Relaxed structures from a DFT study of an adlayer of EtCp on Al-terminated NiAl(100)

They can include metastable forms and reference structures, such as a clean host or a free molecule. Learned potentials proposed many of the starting structures, and made any amorphous part.

A slab (Al48C21H27Ni36), relaxed in rev-vdW-DF2 with the first 48 atoms held:
132
Lattice="10.3862 0 0 -3.9947 9.5872 0 0 0 30" pbc="T T F"
Al 1.997 0.4 6
Al 5.992 1.198 6
Al -0.399 1.997 6
Al 3.595 2.796 6
Al 7.59 3.595 6
Al 1.198 4.394 6
Al 5.193 5.193 6
Al -1.198 5.992 6
Al 2.796 6.791 6
Al 6.791 7.59 6
Al 0.399 8.389 6
Al 4.394 9.188 6
Ni 0 0 7.44
Ni 3.995 0.799 7.44
Ni 7.989 1.598 7.44
Ni 1.598 2.397 7.44
Ni 5.593 3.196 7.44
Ni -0.799 3.995 7.44
Ni 3.196 4.794 7.44
Ni 7.19 5.593 7.44
Ni 0.799 6.392 7.44
Ni 4.794 7.19 7.44
Ni -1.598 7.989 7.44
Ni 2.397 8.788 7.44
Al 1.997 0.4 8.881
Al 5.992 1.198 8.881
Al -0.399 1.997 8.881
Al 3.595 2.796 8.881
Al 7.59 3.595 8.881
Al 1.198 4.394 8.881
Al 5.193 5.193 8.881
Al -1.198 5.992 8.881
Al 2.796 6.791 8.881
Al 6.791 7.59 8.881
Al 0.399 8.389 8.881
Al 4.394 9.188 8.881
Ni 0 0 10.321
Ni 3.995 0.799 10.321
Ni 7.989 1.598 10.321
Ni 1.598 2.397 10.321
Ni 5.593 3.196 10.321
Ni -0.799 3.995 10.321
Ni 3.196 4.794 10.321
Ni 7.19 5.593 10.321
Ni 0.799 6.392 10.321
Ni 4.794 7.19 10.321
Ni -1.598 7.989 10.321
Ni 2.397 8.788 10.321
Al 2.008 0.398 11.717
Al 5.993 1.191 11.744
Al -0.41 2.011 11.725
Al 3.593 2.787 11.736
Al 1.193 4.387 11.733
Al 5.198 5.216 11.738
Al -1.218 5.984 11.73
Al 0.414 8.387 11.742
Al 7.592 3.609 11.75
Al 2.808 6.796 11.754
Al 6.787 7.578 11.76
Al 4.39 9.183 11.753
Ni 0.012 0.019 13.088
Ni 5.596 3.219 13.105
Ni 0.789 6.382 13.098
Ni 4.014 0.768 13.185
Ni 7.967 1.601 13.175
Ni 1.582 2.387 13.192
Ni -0.818 4.008 13.23
Ni 3.199 4.788 13.167
Ni -1.582 7.982 13.175
Ni 2.419 8.778 13.237
Ni 7.171 5.592 13.295
Ni 4.794 7.218 13.26
Al 2.014 0.388 14.516
Al -0.425 1.993 14.529
Al 3.598 2.77 14.55
Al -1.177 6.014 14.541
Al 5.987 1.182 14.606
Al 7.553 3.572 14.643
Al 1.217 4.391 14.557
Al 5.15 5.172 14.58
Al 2.789 6.772 14.633
Al 6.792 7.63 14.631
Al 0.43 8.363 14.636
Al 4.424 9.219 14.665
C 5.757 2.059 16.416
C 4.357 2.779 16.436
C 1.87 6.524 16.437
C 6.679 8.603 16.431
C -0.495 1.338 16.545
C 1.23 5.104 16.515
C 0.666 7.544 16.533
C 5.361 9.475 16.498
C 1.433 0.012 16.584
C 6.804 3.205 16.568
C -0.532 6.655 16.71
C 0.9 1.291 16.805
C 4.678 4.179 16.838
C -0.178 5.322 16.822
C 6.031 4.363 17.036
H -1.5 7.053 17.02
H -1.6 9.32 17.021
H 9.298 2.108 17.051
H 1.501 2.165 17.071
H -0.876 4.518 17.078
H 3.662 2.31 17.156
H 7.638 2.952 17.241
H 1.729 4.364 17.159
H 3.934 4.901 17.189
H 5.832 1.378 17.276
H 7.44 5.946 17.25
H 2.552 6.686 17.293
H 6.697 7.901 17.275
H 1.842 8.969 17.601
H 4.169 8.118 17.687
C 0.85 8.513 17.715
H 0.137 9.355 17.665
H 7.63 0.21 17.752
C 6.61 5.495 17.81
C 4.536 9.159 17.755
H 5.842 6.273 17.945
H 7.927 4.302 19.101
C 0.752 7.864 19.101
C 5.259 9.354 19.095
H 9.571 0.812 19.232
C 7.119 5.043 19.189
H 1.448 7.016 19.2
H 6.159 8.723 19.173
H -0.262 7.483 19.3
H 7.511 5.905 19.749
H 6.307 4.59 19.776
H 0.998 8.592 19.89
H 4.595 9.094 19.934

A slab (Al48C21H27Ni36), relaxed in rev-vdW-DF2 with the first 48 atoms held:
132
Lattice="10.3862 0 0 -3.9947 9.5872 0 0 0 30" pbc="T T F"
Al 1.997 0.4 6
Al 5.992 1.198 6
Al -0.399 1.997 6
Al 3.595 2.796 6
Al 7.59 3.595 6
Al 1.198 4.394 6
Al 5.193 5.193 6
Al -1.198 5.992 6
Al 2.796 6.791 6
Al 6.791 7.59 6
Al 0.399 8.389 6
Al 4.394 9.188 6
Ni 0 0 7.44
Ni 3.995 0.799 7.44
Ni 7.989 1.598 7.44
Ni 1.598 2.397 7.44
Ni 5.593 3.196 7.44
Ni -0.799 3.995 7.44
Ni 3.196 4.794 7.44
Ni 7.19 5.593 7.44
Ni 0.799 6.392 7.44
Ni 4.794 7.19 7.44
Ni -1.598 7.989 7.44
Ni 2.397 8.788 7.44
Al 1.997 0.4 8.881
Al 5.992 1.198 8.881
Al -0.399 1.997 8.881
Al 3.595 2.796 8.881
Al 7.59 3.595 8.881
Al 1.198 4.394 8.881
Al 5.193 5.193 8.881
Al -1.198 5.992 8.881
Al 2.796 6.791 8.881
Al 6.791 7.59 8.881
Al 0.399 8.389 8.881
Al 4.394 9.188 8.881
Ni 0 0 10.321
Ni 3.995 0.799 10.321
Ni 7.989 1.598 10.321
Ni 1.598 2.397 10.321
Ni 5.593 3.196 10.321
Ni -0.799 3.995 10.321
Ni 3.196 4.794 10.321
Ni 7.19 5.593 10.321
Ni 0.799 6.392 10.321
Ni 4.794 7.19 10.321
Ni -1.598 7.989 10.321
Ni 2.397 8.788 10.321
Al 1.984 0.381 11.743
Al 5.997 1.207 11.719
Al -0.409 1.984 11.741
Al 3.594 2.808 11.741
Al 7.599 3.582 11.739
Al 1.202 4.4 11.743
Al 5.185 5.196 11.719
Al 2.792 6.79 11.75
Al 0.394 8.382 11.738
Al 4.413 9.191 11.748
Al -1.194 5.995 11.75
Al 6.79 7.604 11.753
Ni 3.979 0.806 13.146
Ni 1.587 2.375 13.104
Ni 7.182 5.583 13.095
Ni 2.406 8.796 13.096
Ni 7.994 1.579 13.242
Ni 5.605 3.207 13.2
Ni -0.786 3.995 13.18
Ni 3.193 4.819 13.203
Ni 0.793 6.391 13.221
Ni 4.786 7.192 13.203
Ni -1.592 7.977 13.223
Ni 0.004 0.007 13.299
Al 5.967 1.18 14.509
Al 5.197 5.207 14.524
Al 2.027 0.424 14.618
Al -0.374 2.034 14.6
Al 3.609 2.809 14.58
Al 7.606 3.596 14.572
Al 1.217 4.393 14.582
Al 6.823 7.558 14.597
Al 0.394 8.402 14.571
Al 4.378 9.155 14.608
Al -1.205 5.961 14.658
Al 2.759 6.819 14.67
C 2.767 2.631 16.409
C 1.505 3.577 16.418
C 1.171 8.602 16.434
C 7.523 4.326 16.477
C -2.116 5.71 16.498
C 7.107 6.761 16.483
C 2.494 7.741 16.514
C 3.622 8.815 16.545
C 2.182 1.198 16.594
C 5.603 0.433 16.674
C 6.977 0.499 16.831
C 0.358 2.658 16.762
C 6.106 4.639 16.773
C 5.88 5.998 16.779
H 4.93 1.237 16.983
H 5.352 3.893 17.041
H 4.926 6.455 17.042
C 0.827 1.384 17.07
H 7.516 1.416 17.091
H 2.793 0.48 17.16
H -0.574 3.031 17.194
H 7.936 3.588 17.186
H 1.604 4.358 17.188
H -3.089 7.574 17.198
H 0.434 8.284 17.193
H 4.483 8.571 17.173
H 3.417 2.882 17.271
H 6.298 9.066 17.303
H -0.4 5.202 17.732
C -1.268 5.883 17.769
H 3.257 6.122 17.798
H 1.516 6.294 17.753
H -0.844 6.903 17.762
C 2.451 6.877 17.79
C 0.063 0.397 17.883
H 9.455 0.806 18.119
H -2.244 9.128 18.992
C -2.005 5.671 19.098
C 2.487 7.653 19.113
C 0.792 0.043 19.189
H 8.002 4.642 19.195
H 7.521 6.351 19.198
H 3.437 8.196 19.241
H 1.673 8.392 19.169
H 0.998 0.946 19.782
H 6.566 8.953 19.796
H -1.331 5.859 19.948
H 2.378 6.969 19.968

A slab (Al48C21H27Ni36), relaxed in rev-vdW-DF2 with the first 48 atoms held:
132
Lattice="10.3862 0 0 -3.9947 9.5872 0 0 0 30" pbc="T T F"
Al 1.997 0.4 6
Al 5.992 1.198 6
Al -0.399 1.997 6
Al 3.595 2.796 6
Al 7.59 3.595 6
Al 1.198 4.394 6
Al 5.193 5.193 6
Al -1.198 5.992 6
Al 2.796 6.791 6
Al 6.791 7.59 6
Al 0.399 8.389 6
Al 4.394 9.188 6
Ni 0 0 7.44
Ni 3.995 0.799 7.44
Ni 7.989 1.598 7.44
Ni 1.598 2.397 7.44
Ni 5.593 3.196 7.44
Ni -0.799 3.995 7.44
Ni 3.196 4.794 7.44
Ni 7.19 5.593 7.44
Ni 0.799 6.392 7.44
Ni 4.794 7.19 7.44
Ni -1.598 7.989 7.44
Ni 2.397 8.788 7.44
Al 1.997 0.4 8.881
Al 5.992 1.198 8.881
Al -0.399 1.997 8.881
Al 3.595 2.796 8.881
Al 7.59 3.595 8.881
Al 1.198 4.394 8.881
Al 5.193 5.193 8.881
Al -1.198 5.992 8.881
Al 2.796 6.791 8.881
Al 6.791 7.59 8.881
Al 0.399 8.389 8.881
Al 4.394 9.188 8.881
Ni 0 0 10.321
Ni 3.995 0.799 10.321
Ni 7.989 1.598 10.321
Ni 1.598 2.397 10.321
Ni 5.593 3.196 10.321
Ni -0.799 3.995 10.321
Ni 3.196 4.794 10.321
Ni 7.19 5.593 10.321
Ni 0.799 6.392 10.321
Ni 4.794 7.19 10.321
Ni -1.598 7.989 10.321
Ni 2.397 8.788 10.321
Al 1.992 0.377 11.738
Al 5.997 1.206 11.732
Al 3.597 2.806 11.737
Al 7.601 3.582 11.726
Al 1.198 4.401 11.745
Al 5.183 5.195 11.716
Al 2.782 6.792 11.742
Al 4.414 9.195 11.731
Al -0.402 1.984 11.75
Al -1.194 5.997 11.753
Al 6.795 7.602 11.76
Al 0.388 8.384 11.753
Ni 1.594 2.373 13.105
Ni 7.178 5.574 13.088
Ni 2.408 8.797 13.098
Ni 3.99 0.804 13.166
Ni 8.008 1.585 13.231
Ni 5.608 3.206 13.194
Ni -0.777 3.992 13.174
Ni 3.177 4.824 13.188
Ni 0.778 6.402 13.236
Ni 4.779 7.197 13.177
Ni 0.02 0.002 13.296
Ni -1.597 7.963 13.257
Al 7.617 3.599 14.533
Al 5.18 5.205 14.515
Al 4.373 9.165 14.543
Al 2.04 0.42 14.583
Al 5.972 1.2 14.556
Al -0.363 2.021 14.643
Al 3.593 2.822 14.552
Al 1.203 4.41 14.605
Al 2.766 6.817 14.637
Al 6.792 7.553 14.627
Al 0.406 8.408 14.631
Al -1.227 5.961 14.665
C 2.827 2.8 16.433
C 1.434 3.533 16.414
C 6.915 6.595 16.433
C 1.32 8.656 16.437
C 5.948 0.491 16.519
C 7.666 4.257 16.532
C -2.166 5.705 16.496
C 2.529 7.641 16.531
C 0.377 2.397 16.574
C 5.763 5.618 16.605
C 3.724 8.539 16.702
C 7.354 0.281 16.826
C 2.491 1.398 16.831
C 6.267 4.331 16.805
H 4.793 5.912 17.013
H 4.693 8.146 17.019
H 8.048 1.089 17.083
C 1.138 1.238 17.05
H 5.651 3.467 17.072
H 8.242 3.492 17.068
H 3.229 0.675 17.192
H 5.442 1.235 17.152
H -0.463 2.662 17.233
H 3.519 3.258 17.163
H 1.367 4.217 17.274
H 6.914 7.311 17.266
H 0.637 8.49 17.29
H 6.105 9.258 17.309
H 1.357 6.22 17.609
H 3.062 5.835 17.671
C 2.349 6.678 17.719
H -0.966 7.045 17.695
H -0.444 5.361 17.751
C -1.341 6.005 17.756
C 0.554 0.126 17.85
H -2.679 8.932 17.998
H 9.642 1.358 19.124
C -2.068 5.81 19.093
C 2.449 7.333 19.102
C 0.061 0.614 19.222
H 7.991 4.766 19.224
H 7.423 6.447 19.172
H 1.753 8.182 19.197
H 3.463 7.716 19.297
H 0.881 1.076 19.791
H 6.06 9.356 19.806
H -1.406 6.06 19.936
H 2.205 6.609 19.895

A slab (Al48C21H27Ni36), relaxed in rev-vdW-DF2 with the first 48 atoms held:
132
Lattice="10.3862 0 0 -3.9947 9.5872 0 0 0 30" pbc="T T F"
Al 1.997 0.4 6
Al 5.992 1.198 6
Al -0.399 1.997 6
Al 3.595 2.796 6
Al 7.59 3.595 6
Al 1.198 4.394 6
Al 5.193 5.193 6
Al -1.198 5.992 6
Al 2.796 6.791 6
Al 6.791 7.59 6
Al 0.399 8.389 6
Al 4.394 9.188 6
Ni 0 0 7.44
Ni 3.995 0.799 7.44
Ni 7.989 1.598 7.44
Ni 1.598 2.397 7.44
Ni 5.593 3.196 7.44
Ni -0.799 3.995 7.44
Ni 3.196 4.794 7.44
Ni 7.19 5.593 7.44
Ni 0.799 6.392 7.44
Ni 4.794 7.19 7.44
Ni -1.598 7.989 7.44
Ni 2.397 8.788 7.44
Al 1.997 0.4 8.881
Al 5.992 1.198 8.881
Al -0.399 1.997 8.881
Al 3.595 2.796 8.881
Al 7.59 3.595 8.881
Al 1.198 4.394 8.881
Al 5.193 5.193 8.881
Al -1.198 5.992 8.881
Al 2.796 6.791 8.881
Al 6.791 7.59 8.881
Al 0.399 8.389 8.881
Al 4.394 9.188 8.881
Ni 0 0 10.321
Ni 3.995 0.799 10.321
Ni 7.989 1.598 10.321
Ni 1.598 2.397 10.321
Ni 5.593 3.196 10.321
Ni -0.799 3.995 10.321
Ni 3.196 4.794 10.321
Ni 7.19 5.593 10.321
Ni 0.799 6.392 10.321
Ni 4.794 7.19 10.321
Ni -1.598 7.989 10.321
Ni 2.397 8.788 10.321
Al 2.003 0.41 11.74
Al 5.99 1.199 11.745
Al -0.398 2.014 11.736
Al 3.586 2.787 11.747
Al 7.602 3.602 11.749
Al 1.194 4.379 11.748
Al 5.196 5.201 11.727
Al -1.213 5.984 11.73
Al 2.8 6.788 11.742
Al 0.403 8.393 11.736
Al 4.393 9.187 11.737
Al 6.793 7.582 11.752
Ni 0.009 0.017 13.103
Ni 5.601 3.219 13.107
Ni 0.79 6.387 13.093
Ni 3.993 0.783 13.202
Ni 7.99 1.606 13.184
Ni 3.196 4.782 13.182
Ni 4.793 7.185 13.192
Ni -1.593 8.005 13.175
Ni 2.405 8.788 13.19
Ni 1.582 2.387 13.266
Ni -0.801 4.005 13.255
Ni 7.178 5.573 13.261
Al -1.168 6.034 14.527
Al 1.979 0.376 14.617
Al 6.009 1.19 14.598
Al -0.428 1.969 14.583
Al 3.616 2.766 14.579
Al 7.575 3.59 14.637
Al 1.223 4.405 14.599
Al 5.153 5.175 14.572
Al 2.788 6.795 14.602
Al 6.785 7.569 14.602
Al 0.426 8.395 14.606
Al 4.403 9.177 14.568
C 5.858 2.092 16.41
C 4.44 2.772 16.445
C 1.885 6.652 16.421
C 6.609 8.46 16.402
C 5.212 9.179 16.437
C 1.273 0.013 16.545
C 1.253 5.238 16.511
C 0.682 7.665 16.514
C 6.866 3.273 16.559
C -0.513 6.782 16.713
C -0.163 5.45 16.814
C 9.542 0.98 16.864
C 4.715 4.178 16.863
H -1.493 7.181 16.984
C 0.511 1.157 17.057
C 6.063 4.397 17.058
H -0.865 4.647 17.061
H 4.508 8.702 17.145
H 3.78 2.264 17.167
H 7.718 3.064 17.22
H 1.761 4.543 17.184
H 3.95 4.869 17.231
H -1.856 9.341 17.171
H 5.965 1.419 17.273
H 8.799 1.668 17.268
H 2.579 6.824 17.268
H 6.691 7.809 17.28
H 1.961 2.693 17.351
H 7.497 5.94 17.44
H 1.888 9.082 17.562
H 0.188 9.531 17.554
C 0.87 8.67 17.663
C 1.108 2.247 17.879
C 6.62 5.48 17.915
H 0.365 3.041 18.049
H 5.862 6.266 18.056
H 2.392 0.966 19.114
C 0.708 8.07 19.065
C 1.594 1.713 19.238
H 7.832 4.179 19.205
H 1.36 7.194 19.204
H -0.328 7.742 19.246
C 7.034 4.931 19.292
H 0.77 1.242 19.793
H 1.995 2.537 19.847
H 6.179 4.461 19.801
H 0.966 8.809 19.84
H 7.409 5.748 19.927

A slab (Al48C28H36Ni36), relaxed in rev-vdW-DF2 with the first 48 atoms held:
148
Lattice="10.3862 0 0 -3.9947 9.5872 0 0 0 30" pbc="T T F"
Al 1.997 0.4 6
Al 5.992 1.198 6
Al -0.399 1.997 6
Al 3.595 2.796 6
Al 7.59 3.595 6
Al 1.198 4.394 6
Al 5.193 5.193 6
Al -1.198 5.992 6
Al 2.796 6.791 6
Al 6.791 7.59 6
Al 0.399 8.389 6
Al 4.394 9.188 6
Ni 0 0 7.44
Ni 3.995 0.799 7.44
Ni 7.989 1.598 7.44
Ni 1.598 2.397 7.44
Ni 5.593 3.196 7.44
Ni -0.799 3.995 7.44
Ni 3.196 4.794 7.44
Ni 7.19 5.593 7.44
Ni 0.799 6.392 7.44
Ni 4.794 7.19 7.44
Ni -1.598 7.989 7.44
Ni 2.397 8.788 7.44
Al 1.997 0.4 8.881
Al 5.992 1.198 8.881
Al -0.399 1.997 8.881
Al 3.595 2.796 8.881
Al 7.59 3.595 8.881
Al 1.198 4.394 8.881
Al 5.193 5.193 8.881
Al -1.198 5.992 8.881
Al 2.796 6.791 8.881
Al 6.791 7.59 8.881
Al 0.399 8.389 8.881
Al 4.394 9.188 8.881
Ni 0 0 10.321
Ni 3.995 0.799 10.321
Ni 7.989 1.598 10.321
Ni 1.598 2.397 10.321
Ni 5.593 3.196 10.321
Ni -0.799 3.995 10.321
Ni 3.196 4.794 10.321
Ni 7.19 5.593 10.321
Ni 0.799 6.392 10.321
Ni 4.794 7.19 10.321
Ni -1.598 7.989 10.321
Ni 2.397 8.788 10.321
Al 1.985 0.391 11.743
Al 6.009 1.213 11.742
Al -0.388 1.962 11.742
Al 3.605 2.805 11.736
Al 1.2 4.402 11.725
Al 2.822 6.783 11.719
Al 0.367 8.405 11.727
Al 7.575 3.606 11.751
Al 5.202 5.194 11.757
Al -1.224 5.991 11.751
Al 6.787 7.59 11.77
Al 4.411 9.182 11.759
Ni -0.798 3.954 13.091
Ni 0.793 6.427 13.124
Ni 2.378 8.772 13.068
Ni 4.021 0.85 13.169
Ni 8.021 1.616 13.221
Ni 1.606 2.428 13.173
Ni 5.588 3.196 13.244
Ni 3.215 4.777 13.204
Ni 7.144 5.615 13.285
Ni 4.845 7.182 13.272
Ni -1.649 7.974 13.255
Ni 6.379 9.521 13.305
Al 2.019 0.437 14.489
Al 1.208 4.435 14.529
Al 2.769 6.809 14.496
Al 0.373 8.429 14.542
Al 6.019 1.173 14.59
Al -0.355 2.015 14.607
Al 3.556 2.793 14.623
Al 7.643 3.608 14.603
Al 5.135 5.154 14.647
Al -1.16 5.992 14.562
Al 4.349 9.197 14.599
Al 6.855 7.585 14.818
C 6.083 0.218 16.401
C 0.403 4.275 16.358
C -0.902 5.147 16.364
C 3.449 9.032 16.431
C 0.974 8.716 16.499
H 4.586 2.06 16.596
H 5.992 4.136 16.608
C 8.355 4.119 16.572
C 3.054 7.604 16.629
C -0.077 2.865 16.69
C 4.077 3.029 16.709
H 5.545 7.425 16.73
C 1.687 7.467 16.729
C 4.925 4.234 16.805
H 10.197 0.381 16.93
H 3.733 6.806 16.927
C 6.588 7.746 16.915
H 1.181 6.532 16.982
H 0.614 2.156 17.146
C 8.971 2.943 17.116
H 1.111 4.586 17.143
H 3.285 0.296 17.221
H 7.502 4.469 17.15
H -0.903 5.862 17.209
H 4.126 9.355 17.232
H 6.006 0.879 17.28
H -0.893 8.149 17.427
C -0.156 8.966 17.494
C -3.775 9.118 17.463
C 3.119 3.148 17.759
H 7.244 1.973 17.935
C 4.439 4.981 17.905
H 2.373 2.393 18.004
H 7.271 5.871 18.024
C 7.17 6.948 18.012
C 8.298 2.154 18.188
H 4.9 5.888 18.297
H 8.784 1.186 18.363
C 3.306 4.348 18.459
C -3.243 9.128 18.73
C 0.349 9.068 18.941
H 5.005 0.35 19.086
C -2.895 7.761 19.061
H 0.526 1.619 19.201
H 1.467 5.157 19.2
H 0.922 8.166 19.212
H 7.762 3.916 19.388
C 8.337 2.985 19.492
C 2.459 4.858 19.592
C 0.876 0.694 19.683
H 3.211 6.906 19.689
H -0.484 9.159 19.65
H -1.018 3.25 19.769
H 1.935 0.87 19.945
H -2.451 7.434 20.003
H 7.898 2.402 20.315
H 2.254 4.026 20.289
C 3.071 6.036 20.35
H 9.405 0.294 20.759
H 4.055 5.774 20.769
C 0.084 0.464 20.978
H 2.42 6.348 21.178
H -3.54 9.167 21.517
H 0.164 1.33 21.652

A slab (Al48C28H36Ni36), relaxed in rev-vdW-DF2 with the first 48 atoms held:
148
Lattice="10.3862 0 0 -3.9947 9.5872 0 0 0 30" pbc="T T F"
Al 1.997 0.4 6
Al 5.992 1.198 6
Al -0.399 1.997 6
Al 3.595 2.796 6
Al 7.59 3.595 6
Al 1.198 4.394 6
Al 5.193 5.193 6
Al -1.198 5.992 6
Al 2.796 6.791 6
Al 6.791 7.59 6
Al 0.399 8.389 6
Al 4.394 9.188 6
Ni 0 0 7.44
Ni 3.995 0.799 7.44
Ni 7.989 1.598 7.44
Ni 1.598 2.397 7.44
Ni 5.593 3.196 7.44
Ni -0.799 3.995 7.44
Ni 3.196 4.794 7.44
Ni 7.19 5.593 7.44
Ni 0.799 6.392 7.44
Ni 4.794 7.19 7.44
Ni -1.598 7.989 7.44
Ni 2.397 8.788 7.44
Al 1.997 0.4 8.881
Al 5.992 1.198 8.881
Al -0.399 1.997 8.881
Al 3.595 2.796 8.881
Al 7.59 3.595 8.881
Al 1.198 4.394 8.881
Al 5.193 5.193 8.881
Al -1.198 5.992 8.881
Al 2.796 6.791 8.881
Al 6.791 7.59 8.881
Al 0.399 8.389 8.881
Al 4.394 9.188 8.881
Ni 0 0 10.321
Ni 3.995 0.799 10.321
Ni 7.989 1.598 10.321
Ni 1.598 2.397 10.321
Ni 5.593 3.196 10.321
Ni -0.799 3.995 10.321
Ni 3.196 4.794 10.321
Ni 7.19 5.593 10.321
Ni 0.799 6.392 10.321
Ni 4.794 7.19 10.321
Ni -1.598 7.989 10.321
Ni 2.397 8.788 10.321
Al 2 0.4 11.736
Al -0.387 1.975 11.747
Al 1.196 4.391 11.736
Al 5.192 5.184 11.744
Al -1.211 5.994 11.736
Al 2.816 6.769 11.72
Al 0.375 8.404 11.745
Al 4.407 9.203 11.742
Al 6.009 1.208 11.752
Al 3.603 2.791 11.759
Al 7.56 3.606 11.75
Al 6.79 7.603 11.762
Ni -0.825 3.957 13.099
Ni 0.799 6.411 13.123
Ni 2.4 8.756 13.079
Ni 4.055 0.826 13.208
Ni 8.015 1.646 13.229
Ni 1.6 2.423 13.209
Ni 3.188 4.731 13.239
Ni 7.184 5.643 13.229
Ni 4.807 7.219 13.217
Ni -1.633 7.977 13.245
Ni 5.568 3.163 13.286
Ni -3.988 9.57 13.27
Al 2.037 0.427 14.459
Al 5.163 5.206 14.5
Al -1.149 5.997 14.535
Al 2.767 6.78 14.508
Al 6.045 1.147 14.632
Al 7.592 3.649 14.615
Al 1.182 4.411 14.567
Al 0.398 8.406 14.625
Al 4.381 9.204 14.555
Al -0.386 2.022 14.656
Al 3.569 2.777 14.726
Al 6.766 7.603 14.761
C 6.22 0.146 16.422
C 0.311 4.238 16.373
C -0.927 5.203 16.364
C 1.221 8.518 16.505
C 3.645 9.108 16.473
C 8.267 4.279 16.61
H -2.233 7.31 16.624
C 2.128 7.316 16.625
H 4.597 1.883 16.731
C -0.285 2.838 16.669
H 5.618 4.305 16.712
C 3.455 7.697 16.723
C 3.961 2.777 16.814
C 7.145 7.716 16.837
H 1.769 6.33 16.935
H 4.282 7.022 16.946
H 1.358 0.312 16.974
C 8.765 3.059 17.123
C 4.643 4.038 17.122
H 7.398 4.706 17.107
H 4.423 9.569 17.095
H 0.324 2.124 17.226
H 1.005 4.497 17.186
H -0.853 5.917 17.204
H 6.063 0.787 17.303
C -3.148 9.057 17.445
H -0.339 9.527 17.619
H -0.436 7.778 17.708
C 0.278 8.618 17.718
C 2.901 2.696 17.811
H 6.244 5.867 17.825
H 2.247 1.838 17.946
H 6.947 2.285 17.94
C 6.47 6.925 17.881
C 3.97 4.674 18.147
C 8.017 2.337 18.193
H 8.389 1.319 18.355
C 2.888 3.838 18.585
H 4.212 5.642 18.583
C -3.715 9.061 18.696
C 6.184 7.721 18.953
C 0.987 8.633 19.079
H 0.299 1.552 19.229
H 1.59 7.722 19.225
H 1.664 9.496 19.184
H 7.675 4.135 19.406
H 1.381 5.1 19.444
C 8.145 3.146 19.504
C 0.256 0.569 19.72
C 1.95 4.185 19.703
H -1.189 3.296 19.784
H 1.203 3.384 19.815
H 5.673 7.413 19.868
H 0.253 8.683 19.897
H 2.382 0.578 20.211
H 9.686 0.54 20.271
H 7.645 2.604 20.32
C 1.415 0.457 20.723
C 2.667 4.41 21.041
H 3.396 5.231 20.967
H -2.579 9.06 21.215
H 3.214 3.505 21.345
H 1.341 1.23 21.503
H 1.952 4.666 21.836
